First-principles data

r2SCAN+D3(BJ) gives a neutral vacant Se site (site 3 of 3) in Br<sub>2</sub>PdSe<sub>6</sub> in P-1 (27-atom host supercell, chemical potentials taken from the elemental phases) a formation energy E<sub>f</sub> of 0.78 eV.

r2SCAN+rVV10 predicts that a Ga-for-Au substitution (next to 6 Au, 6 La and 2 Sr) in Au<sub>6</sub>La<sub>5</sub>Sr in C2/m (site fraction 1/18) has a density of electronic states g(E) within roughly 0.4 eV on either side of the Fermi level of 0.721 states/eV per atom.

HSE06 predicts that a neutral native B interstitial in AsB<sub>2</sub>Nb<sub>5</sub> in Fmmm (32-site supercell) has a density of electronic states g(E) within roughly 0.4 eV on either side of the Fermi level of 0.266 states/eV per atom.

TPSS gives a S-for-Se substitution (site 2 of 2) in Pb<sub>2</sub>SeTe in P2/m (site fraction 1/6) (remark: doubtful: it includes the strain energy of another functional's geometry) an energy of substitution of 0.23 eV.

HISS predicts that the Cu<sub>2</sub>Ge (100) surface in P4/nmm (9.2 Å slab) has a density of electronic states g(E) within roughly 0.2 eV on either side of the Fermi level of 0.387 states/eV per atom.

r2SCAN predicts that the BiO<sub>2</sub>Zr<sub>2</sub> (101) surface in I4/mmm (3.5 Å slab) has an average nearest-neighbor distance of 2.274 Å, a slab thickness between the outermost nuclei of 2.428 Å and a shortest interatomic distance of 2.094 Å.

MACE-MPA-0 (machine-learned potential) predicts that a neutral vacant Te site (site 3 of 4) in BeTe<sub>2</sub>Zn in Cm (32-atom host supercell, chemical potentials taken from the elemental phases) has a formation energy E<sub>f</sub> of 3.04 eV.

PBEsol gives MnNa<sub>2</sub>NiO<sub>4</sub> in P2/m (remark: doubtful: the moment doesn't fit the electron count, so bands are partly filled on this k-mesh) a density of electronic states g(E) within roughly 0.4 eV on either side of the Fermi level of 0.308 states/eV per atom, a spin polarisation in the vicinity of the Fermi level of -9.32 % and a maximum spin magnetic moment on a single atom of 2.657 μ_B.

PBEsol gives a Sn-for-Bi substitution (site 1 of 2) in Bi<sub>2</sub>KNa<sub>2</sub>Rb<sub>3</sub> in P3m1 (site fraction 1/8) an energy of substitution of 1.32 eV.

r2SCAN+D4 gives bismuth selenide chloride (BiSeCl) in Pnma an electron band mass of 0.39 mₑ.

LDA predicts that a Cu-for-Ca substitution in C2A (Ca<sub>2</sub>Al<sub>2</sub>O<sub>5</sub>) in Ima2 (site fraction 1/8) has a total spin moment m<sub>s</sub> of the cell of 1 μ_B and a maximum spin magnetic moment on a single atom of 0.567 μ_B.

r2SCAN+SOC predicts that the SnV<sub>7</sub> (100) surface in I4/mmm (6.4 Å slab) has a work function φ of 4.63 eV.

PET-OMat-S (machine-learned potential) predicts that AlN<sub>5</sub>PSc<sub>2</sub>Y<sub>3</sub> in P1 (far configuration) has a pair interaction energy E<sub>int</sub> (negative values indicate attraction) of 0.342 eV.

r2SCAN gives a Sc-for-Y substitution in In<sub>9</sub>LaY<sub>2</sub> in P4/mmm (site fraction 1/4) a length of lattice vector a of 4.645 Å, a c lattice constant of 13.94 Å, a doped-site bond distance d<sub>avg</sub>, averaged over the 12 nearest neighbours of 3.224 Å and a relative change in volume per atom of -1.214 %.

r2SCAN predicts that Mo substituting for Mn in B2 MnPd in Pm-3m (1 in 16) (remark: not the ground state; doubtful) has a density of electronic states g(E) within roughly 0.4 eV on either side of the Fermi level of 0.477 states/eV per atom, a spin polarisation in the vicinity of the Fermi level of -26.80 %, a total spin moment m<sub>s</sub> of the cell of 66.56 μ_B and a maximum spin magnetic moment on a single atom of 4.279 μ_B.

r2SCAN predicts that the Au<sub>5</sub>Sc (10-10) surface in P-62m (17.3 Å slab) has an average nearest-neighbor distance of 2.820 Å, a slab thickness between the outermost nuclei of 15.88 Å and a shortest interatomic distance of 2.665 Å.

DD-r2SCANH gives Cl<sub>6</sub>Cs<sub>2</sub>KMo in Fm-3m a calculated VBM–CBM gap of 5.95 eV.

r2SCAN predicts that antimony thiophosphate (SbPS<sub>4</sub>) in C222<sub>1</sub> has a length of lattice vector a of 6.899 Å, a unit-cell edge length b of 9.288 Å and a c lattice constant of 9.940 Å.

PBEsol predicts that a Ni-for-Co substitution in CoMnV<sub>6</sub> in P4/mmm (site fraction 1/4) has an energy of substitution of 0.38 eV.

HSE06 gives the (010) surface of Mg3Pd3Ga2 in Cmcm (9.9 Å film) a calculated VBM–CBM gap of 0.00 eV.

SevenNet-l3i5 (machine-learned potential) gives Al<sub>4</sub>NiZn in I4<sub>1</sub>/amd a Hill shear modulus of 24.52 GPa, a Young's modulus (Voigt–Reuss–Hill average) of 67.42 GPa, a C<sub>11</sub> of 100.5 GPa, a C<sub>12</sub> of 83.25 GPa, a C<sub>13</sub> of 76.20 GPa and a C<sub>33</sub> of 140.0 GPa.

BEEF-vdW gives Cu<sub>5</sub>Pd<sub>6</sub>V in C2/m a density of electronic states g(E) within roughly 0.4 eV on either side of the Fermi level of 0.658 states/eV per atom.

HSE06 predicts that a neutral Ba-on-La antisite in BaLa2Mn2O7 in I4/mmm (24-atom cell, from the pure elements) (remark: doubtful: it includes the strain energy of another functional's geometry) has a formation energy E<sub>f</sub> of 2.49 eV.

HSE03 gives the CaCuRuSi<sub>2</sub> (100) surface in I-4m2 (9.9 Å slab) a calculated VBM–CBM gap of 0.00 eV.